DFT results

When a freestanding sheet of SnZrF6 (tin zirconium fluoride) (isotropic in-plane strain of +0.5%) is calculated with DFT-PBE, the strain energy is -0.088 meV/atom and the avg. in-plane σ2D (tension > 0) is 0.301 N/m.
We ran DFT-PBEsol on alpha-cristobalite GaPO4 (under uniaxial strain of +1.6% in the [010] direction) and found that its strain energy is 0.382 meV/atom and its stress along the uniaxial loading direction (positive for tension) is 0.521 GPa.
When InAlO3 (space group P63/mmc) (-1% biaxial strain in the (0001) plane) is calculated with MACE-MPA-0 (machine-learned potential), the strain energy is 2.260 meV/atom and the mean biaxial stress (tension positive) is -3.286 GPa.
When CoAsP (space group P21) (-3.6% biaxial strain in the (001) plane, other dimensions held) is calculated with DFT-PBE, the strain energy is 49.62 meV/atom.
We ran MACE-MPA-0 (machine-learned potential) on Sr2HfTiO6 (strontium hafnium titanium oxide) (space group Pmm2, #25) (under uniaxial strain of +1.5% in the [100] direction) and found that its strain energy is 2.368 meV/atom and its stress along the uniaxial loading direction (positive for tension) is 3.723 GPa.
We ran MACE-MPA-0 (machine-learned potential) on GeSiCSn (space group P3m1) (-3% biaxial strain in the (0001) plane) and found that its strain energy is 20.18 meV/atom and its mean biaxial stress (tension positive) is -5.880 GPa.
We ran r2SCAN+SOC on BaCaTi2O6 (space group P4/mmm) (+2% uniaxial strain along [001]) and found that its strain energy is 4.002 meV/atom and its stress along the uniaxial loading direction (positive for tension) is 5.164 GPa.
When SnSi11 (tin silicide) (space group C222, #21) (ε_biax = -0.8% in the (001) plane) is calculated with SevenNet-0 (machine-learned potential), the strain energy is 0.794 meV/atom and the mean biaxial stress (tension positive) is -0.983 GPa.
When CdI2-type MgBr2 (space group P-3m1) (-1% biaxial strain in the (0001) plane) is calculated with DFT (LDA), the strain energy is 1.192 meV/atom and the mean biaxial stress (tension positive) is -0.778 GPa.
When Mg3ZnO4 (magnesium zinc oxide) (space group R-3m, #166) (ε_biax = -3% in the (0001) plane) is calculated with rigid-ion Morse (force field), the strain energy is 20.38 meV/atom and the mean biaxial stress (tension positive) is -12.17 GPa.
When KAgBr2 (potassium silver bromide) (space group P-3m1, #164) (ε_biax = -1.5% in the (0001) plane) is calculated with DFT (LDA), the strain energy is 1.922 meV/atom and the mean biaxial stress (tension positive) is -0.770 GPa.
When Al2TaNbO8 (aluminum tantalum niobium oxide) (space group Cm, #8) (ε_biax = -1% in the (001) plane) is calculated with DFT-PBE, the strain energy is 2.124 meV/atom and the mean biaxial stress (tension positive) is -2.589 GPa.
When Sc3Ga2AlN6 (scandium gallium aluminum nitride) (space group P3m1, #156) (ε_biax = -1.5% in the (0001) plane) is calculated with DFT-PBE, the strain energy is 4.763 meV/atom and the mean biaxial stress (tension positive) is -3.991 GPa.
We ran DFT-r2SCAN on zinc-blende CdTe (space group F-43m, #216) (ε_biax = +0.75% in the (001) plane) and found that its strain energy is 0.407 meV/atom and its mean biaxial stress (tension positive) is 0.293 GPa.
When 2H-GaP (ε_biax = +0.75% in the (0001) plane) is calculated with DFT-PBE, the strain energy is 1.193 meV/atom and the mean biaxial stress (tension positive) is 1.354 GPa.
When rhombohedral Ba2BiTaO6 (+2% equibiaxial strain in (0001), other strain components zero) is calculated with MACE-MPA-0 (machine-learned potential), the strain energy is 12.22 meV/atom and the mean biaxial stress (tension positive) is 5.693 GPa.
When AlB2 (space group P6/mmm) (+2.25% biaxial strain in the (10-10) plane) is calculated with DFT-PBEsol, the strain energy is 11.75 meV/atom and the mean biaxial stress (tension positive) is 9.501 GPa.
When Li2TaNbO6 (lithium tantalum niobium oxide) (space group R-3, #148) (ε_biax = +2.4% in the (0001) plane) is calculated with DFT-PBE, the strain energy is 8.548 meV/atom and the mean biaxial stress (tension positive) is 5.389 GPa.
When Ga3AlN4 (gallium aluminum nitride) (space group P3m1, #156) (under uniaxial strain of -0.8% in the [0001] direction) is calculated with PET-OMAD-S (machine-learned potential), the strain energy is 0.786 meV/atom and the stress along the uniaxial loading direction (positive for tension) is -2.739 GPa.
When YSc3AlN5 (space group Imm2) (+2.4% biaxial strain in the (010) plane, other dimensions held) is calculated with MACE-MPA-0 (machine-learned potential), the strain energy is 18.80 meV/atom and the mean biaxial stress (tension positive) is 10.17 GPa.
We ran MACE-MPA-0 (machine-learned potential) on TiBiRu2O6 (titanium bismuth ruthenium oxide) (space group R3, #146) (ε_biax = +1% in the (11-20) plane) and found that its strain energy is 0.684 meV/atom and its mean biaxial stress (tension positive) is 0.970 GPa.
When Nb2V2CN3 (space group Imm2) (+1.5% uniaxial strain along [001]) is calculated with PET-MAD-S 1.6 (machine-learned potential), the strain energy is 3.401 meV/atom and the stress along the uniaxial loading direction (positive for tension) is 7.439 GPa.
We ran PET-MAD-S 1.6 (machine-learned potential) on Ag5CuSn2 intermetallic (space group Pmm2, #25) (+2.4% [100] uniaxial strain, lateral dimensions fixed) and found that its strain energy is 3.561 meV/atom and its stress along the uniaxial loading direction (positive for tension) is 2.540 GPa.
We ran DFT-PBEsol on VNbN2 (vanadium niobium nitride) (space group P-6m2, #187) (ε_biax = +1% in the (11-20) plane) (remark: doubtful: it includes the strain energy of another functional's geometry) and found that its strain energy is 9.244 meV/atom.